ordered Ga₀.₅Al₀.₅P (P6₃mc, #186), carriers: holes | a model fitted to full electron-phonon transport (PBEsol, on bands fitted to HSE06's, with spin-orbit coupling) | peak directionally averaged thermoelectric power factor for holes, predicted by a model fit to full matrix elements: 15 μW/(cm K²)
Ta₃MnFe₄Sb₄ (P-43m, #215) | r²SCAN | atomic volume: 17.3 Å3/atom
InBi₂ (P-3m1, #164), (11-20) surface | r²SCAN+rVV10 | work function: 4.19 eV
Y2NiIr (Fm-3m), (111) surface, no spin | r²SCAN | surface energy: 1.31 J m-2
Na₂BaO (P4/nmm, #129) | r²SCAN | mass density: 2.84 g/cm3 | signed distance to the hull of all other phases (positive above): 60 meV per atom | cohesive energy (E_coh): 3.07 eV atom⁻¹ | D(EF): 0.26 per eV per atom
Ru₂HfSi (Fm-3m, #225), temperature: 300 | r²SCAN | r2SCAN Boltzmann-transport lattice thermal conductivity κl along the best-conducting direction at 300 K: 16.04 W/(m·K) | isotope-pure κph at T = 300 K, averaged over directions (BTE, r2SCAN): 17.92 W/(m·K) | Γ_4ph/Γ_total of heat-carrying phonons at 300 K (r2SCAN, BTE): 4.4 % | phonon MFP at 50% of cumulative κL at 300 K from the Boltzmann transport equation with r2SCAN: 28.1 nm | lattice thermal conductivity along the a axis at 300 K from the Boltzmann transport equation with r2SCAN: 16.04 W/(m·K) | lattice contribution to the thermal conductivity along b at 300 K (Boltzmann transport, r2SCAN meta-GGA): 16.04 W/(m·K)
Zn₂Si₁₅P₂S (P-4m2, #115) | HSE | heat of formation: -0.15 eV atom⁻¹
Ba₂CaAl₂O₆ (R-3m, #166) | r²SCAN | G: 57 GPa | Young's modulus: 144 GPa